{"compound": "a single Ti adatom on Zn(0001)", "method": "RPBE", "remark": "the same calculation in r2SCAN+rVV10 missed its lab check on barriers; functionals disagree on its spin", "lowest hopping diffusion barrier [eV]": 0.612}
{"compound": "gas-phase dissociative ionization e⁻ + ScCl2(NHtBu) → ScCl(NHtBu) + Cl⁺ + 2 e⁻", "method": "B2GP-PLYP-D3(BJ)//ωB97X-D3(BJ)", "remark": "not checked against measurements", "0 K thermochemical limit for the reaction [eV]": 18.32}
{"compound": "reaction MoH2(Cp)* → MoH(Cp)* + H* on Mo(110)", "method": "harmonic transition-state theory on rev-vdW-DF2", "remark": "this method missed its lab check on barriers; an adsorbate's ring lies on the surface, and has nearly left its metal", "base-10 logarithm of the per-site reverse rate constant in s⁻¹ at 300 °C and unit coverages": 8.5}
{"compound": "Ru(dmbd)(CO)3 adsorbed on Ru(10-15)", "system": "dmbd: 2,3-dimethylbutadiene", "method": "optB88-vdW//rev-vdW-DF2", "remark": "the same calculation in rev-vdW-DF2 missed its lab check on binding energies", "ΔG of adsorption at 200 °C and a pressure of 10 Pa, harmonic adsorbate model [eV]": -3.18, "ΔG of adsorption at 300 °C and a pressure of 10 Pa, harmonic adsorbate model [eV]": -2.86, "ΔG of adsorption at 400 °C and a pressure of 10 Pa, harmonic adsorbate model [eV]": -2.54}
{"compound": "the reaction Ir(MeCp)(cod)* → Ir(cyclo[C(CH2)CHCHCHCH])(cod)* + H* on Ir(211) precovered with 1.1 (MeCp) per nm²", "system": "1.82 nm² cell, cod: 1,5-cyclooctadiene", "method": "r2SCAN+rVV10//rev-vdW-DF2", "remark": "the same calculation in rev-vdW-DF2 missed its lab check on clean surfaces' barriers", "transition-state energy relative to the gas-phase reactant [eV]": -4.12}
{"compound": "SiHCl3* → SiHCl2* + Cl* on Br-precovered, Si-terminated tetragonal MoSi2(112) (6.5 Br/nm²)", "system": "periodic surface cell of 1.24 square nanometres", "method": "r2SCAN+rVV10//rev-vdW-DF2", "remark": "the same calculation in rev-vdW-DF2 missed its lab check on clean surfaces' barriers; the surface itself rearranges; the layer rearranges into a higher form than its reference, and a lower one may exist; the layer has a lower arrangement that the search missed; the barrier may be too high, as the path starts above the reactants' lowest state; counts from the reactant's rearranged layer; the top may be too high, as its layer is in a higher form than the reactant's", "reverse activation energy relative to the separately adsorbed products [eV]": 2.33}
{"compound": "the gas-phase ligand exchange ScH2Cl + AlH3 → ScH3 + AlH2Cl", "method": "collision-limit rate theory on PBE0-D3(BJ)//ωB97X-D3(BJ)", "remark": "not checked against measurements; no saddle was found, and the real rate may be far lower; the pair may be trapped as a complex", "log10 of an upper limit on the rate constant (cm³ molecule⁻¹ s⁻¹) at 100 °C in the high-pressure limit": -19.2, "log10 of an upper limit on the rate constant (cm³ molecule⁻¹ s⁻¹) at 200 °C in the high-pressure limit": -17.1, "log10 of an upper limit on the rate constant (cm³ molecule⁻¹ s⁻¹) at 300 °C in the high-pressure limit": -15.7, "log10 of an upper limit on the rate constant (cm³ molecule⁻¹ s⁻¹) at 400 °C in the high-pressure limit": -14.7}
{"compound": "gallium zinc oxide (amorphous, 1 Ga per 1 Zn)", "system": "O atom (bonded to 1 Ga and 2 Zn; 3.44 Å from the defect) at an O vacancy holding one H (charge +1; as H on metal; the missing O was bonded to 1 Ga and 3 Zn; nearest metals Zn at 1.9 Å, Zn at 1.9 Å, Ga at 2.0 Å, Zn at 2.4 Å and Zn at 3.7 Å)", "method": "LAK on r2SCAN geometries", "remark": "such values missed their lab check; a learned potential made the glass", "¹⁷O quadrupolar coupling constant C_Q [MHz]": 4.93}
{"compound": "gas-phase dissociative electron attachment e⁻ + TiH(iPr)3 → TiH(iPr)2 + iPr⁻", "method": "PBE0-D3(BJ)//ωB97X-D3(BJ)", "remark": "not checked against measurements", "0 K thermochemical limit for the reaction [eV]": 2.58}
{"compound": "Al interstitial in a-As2Se3", "system": "in charge state +1, mean value across supercells", "method": "PBEsol on r2SCAN geometries", "remark": "the same calculation in r2SCAN missed its lab check; a learned potential made the glass; the guest binds to a flaw of the glass in some cells", "diffusion barrier for 10 Å of travel starting at the global-minimum site [eV]": 1.52}
{"compound": "hydroxylated α-cristobalite SiO2(101) (single silanols, 4.9 OH/nm²)", "system": "band of the symmetric Zr-C stretch of CH bonded to two C and Zr (mixed with the skeletal bend at Zr bonded to five C, two N and O; one mode per cell) at the reacting site after the step O-SiMe3* + ZrCp(NMe2)3 → O-Zr(C5H5)(NMe2)2* + SiMe3(NMe2) (earlier: SiMe3(NMe2) binds at O-H and loses NMe2 as HNMe2), slab model with a cell area of 1.6 nm²", "method": "r2SCAN+rVV10", "remark": "the product may have lower forms; less sure, as it couples to atoms that were held", "participation of the named motion in the band [%]": 48}
{"compound": "Pca2_1 Hf0.5Zr0.5O2 (001) slab in vacuum (6 cation layers)", "system": "polar axis c, Hf and Zr in alternating planes, 1×2 cell, with 2 OH⁻ on the positive face and 2 H⁺ on the negative face, doped with 1 Mg for Hf and 1 O vacancy per 53 Å² cell, dopants in the middle layers", "method": "r2SCAN on r2SCAN+rVV10 geometries", "remark": "not checked against measurements; the doped film is only metastable; includes a rearrangement of a face; sensitive to the arrangement of H; its sign can depend on which middle layer the dopants took", "dopant-induced shift in the vacuum-level step ΔE_vac (P+ surface minus P− surface) [eV]": -0.37}